According to r2SCAN, the Hf2 N3 Sc1(10-12) surface [P-3m1] has a H2O adsorption energy ΔE_ads in the molecular state from r2SCAN of -0.69 eV. At the r2SCAN level, the Al1 Hf2 Re3(0001) surface [P6_3/mmc] shows a H2O adsorption energy ΔE_ads in the molecular state from r2SCAN of -1.23 eV. According to r2SCAN, the Ga1 Ir4 Zn3(110) surface [Im-3m] has a H2O adsorption energy ΔE_ads in the molecular state from r2SCAN of -0.35 eV. At the r2SCAN level, the Cu49 Ge6 Ni2(001) surface [Cm] shows a H2O adsorption energy ΔE_ads in the molecular state from r2SCAN of -0.62 eV. According to r2SCAN, the Au1 Ti1 W2(001) surface [P4/nmm] has a H2O adsorption energy ΔE_ads in the molecular state from r2SCAN of -0.32 eV. At the r2SCAN level, the (001) surface of Ta2RuAu [P4/nmm] shows a H2O adsorption energy ΔE_ads in the molecular state from r2SCAN of -0.24 eV. At the r2SCAN level, the (010) surface of Sc9Rh12Hg5 [Cmmm] shows a H2O adsorption energy ΔE_ads in the molecular state from r2SCAN of -0.17 eV. According to r2SCAN, the (001) surface of Nb3Co2Au3 [P4mm] has a H2O adsorption energy ΔE_ads in the molecular state from r2SCAN of -0.27 eV.